Simulation summary

compound & case & method & remark & surface energy (mean of both faces) [J m⁻²] & total energy relative to the bulk m-phase (P21/c) [meV per cation] & absolute vacuum-level difference between the two surfaces [eV] \\
\hline
a free-standing (010) film of 6 cation layers cut from monoclinic (P21/c) HfO2 & in-plane lattice relaxed, with areas as cut, bare & r2SCAN+rVV10 & not checked against measurements & 1.74 & 477.7 & 0.00 \\